Crystal  Case  Method  Remark  Ground-state spin multiplicity
gaseous GaH(OiPr)⁻  anion of: hydrido(isopropoxo)gallium  ωB97M-V//ωB97X-D3(BJ)  -  1
gaseous HfI3  -  ωB97M-V//PBE0-D3(BJ)  -  2
gaseous AlCl(NEtMe)⁺  rearranged, cation of: chloro(ethylmethylamido)aluminium  ωB97M-V//ωB97X-D3(BJ)  -  1
gaseous Co(CO)2⁺  cation of: dicarbonylcobalt  ωB97M-V//ωB97X-D3(BJ)  -  3
gaseous NbFCl2⁺  cation of: dichlorofluoroniobium  ωB97M-V//ωB97X-D3(BJ)  -  2
gaseous Mo(CO)(PMe3)  name: carbonyl(trimethylphosphine)molybdenum  ωB97M-V//ωB97X-D3(BJ)  -  3
gaseous Hf(OH)2  -  ωB97M-V//PBE0-D3(BJ)  -  1
gaseous Ni(acac)2⁺  cation of: bis(acetylacetonato)nickel  ωB97M-V//ωB97X-D3(BJ)  a ground state's spin is unsure; spin-contaminated  2
gaseous Fe(CO)3(SMe2)  name: tricarbonyl(dimethyl sulfide)iron  ωB97M-V//ωB97X-D3(BJ)  a ground state's spin is unsure  3
gaseous Zn(NHtBu)⁺  cation of: (tert-butylamido)zinc  ωB97M-V//ωB97X-D3(BJ)  the ion is at best metastable  1
gaseous AsH(OH)⁻  anion of: hydrido(hydroxo)arsenic  ωB97M-V//ωB97X-D3(BJ)  -  1
gaseous Rh(MeCp)(cod)  cod: 1,5-cyclooctadiene  ωB97M-V//PBE0-D3(BJ)  -  1